[r2SCAN+rVV10] Cd3Bi2Br2 (space group P-1): occupation n_4p per Br atom = 5.6, band center ε_4p − E_VBM of occupied Br states = -3.65 eV
[r²SCAN] orthorhombic CoGa2Ti (space group Cmcm): net spin moment = 0.0 Bohr magnetons per atom
[r²SCAN] FrF5 (space group C2/c): distance to the convex hull = 44 meV per atom, D_calc = 4.77 g/cm³, SOC-corrected formation energy = -0.989 eV/atom
[r²SCAN] Hf6CuP2 (space group P-62m): resistivity × MFP, worst axis = 31.4 ×10⁻¹⁶ Ω m²